crystal & case & theory & remark & reorganization energy in charge state 0, from the optimized geometry of charge state -1 [eV] & S (q = 0, from the q = -1 geometry) & ħω_eff, charge state q = 0, along the 0/-1 configuration coordinate [meV] & reorganization energy in charge state -1, from the optimized geometry of charge state 0 [eV] & S (q = -1, from the q = 0 geometry) & ħω_eff, charge state q = -1, along the 0/-1 configuration coordinate [meV] \\
\hline
4H-SiC & antisite Si on the C sublattice neighboring a H interstitial defect, at a hexagonal (h) C lattice site, total spin moment 1 μB in the 0 charge state and 0 μB in the -1 charge state, a metastable rather than ground state in the -1 charge state & DD-r2SCAN & one charge is never the lowest (negative U); such values missed their lab check & 0.85 & 10 & 81 & 0.85 & 10 & 79 \\